{"compound": "tin monoxide", "system": "freestanding sheet, +2.4% uniaxial strain along the shortest lattice vector", "method": "GGA-PBE", "mean distance to the nearest neighbour [Å]": 2.235, "height between the outermost atoms [Å]": 2.353, "shortest distance from O to its first shell of neighbours [Å]": 2.235, "longest distance from O to its first shell of neighbours [Å]": 2.264, "transverse strain in the plane [%]": -2.445}
{"compound": "rutile hafnium oxide", "system": "[100] axis strained uniaxially by +3.6%", "experiment": "unstrained HfO2 (phase not stated): electronic permittivity 4 (refractive index squared)", "method": "GGA-PBE", "mean electronic relative permittivity": 4.699}
{"compound": "TaGaP", "space_group": "#189", "system": "+1.5% axial strain along [0001] at fixed cross-section", "method": "GGA-PBEsol", "computed band gap [eV]": 0.00}
{"compound": "Y5Mn4Rh11B4", "space_group": "#123", "method": "GGA-PBE", "formation energy [eV/atom]": -0.52}
{"compound": "TiV3O8", "space_group": "#10", "method": "AM05", "density of states within about 0.4 eV of the Fermi level [states/eV per atom]": 0.497, "spin polarisation near the Fermi level [%]": 75.37, "largest spin moment on one atom [μB]": 0.917}
{"compound": "NbV3O8", "space_group": "#65", "system": "under +1.12% shear between [001] and [010]", "method": "GGA-PBEsol", "density of states within about 0.4 eV of the Fermi level [states/eV per atom]": 0.445, "spin polarisation near the Fermi level [%]": 80.88, "largest spin moment on one atom [μB]": 1.024, "energy relative to the unstrained cell [meV/atom]": 0.508, "shear stress [GPa]": 1.427}
{"compound": "LaMnCo", "space_group": "Imma", "system": "-3% biaxial strain in the (001) plane", "method": "GGA-PBE", "volume [Å³/atom]": 17.0}
{"compound": "Ga2AlAs3", "space_group": "#156", "method": "GFN1-xTB (tight binding)", "volume [Å³/atom]": 23.2}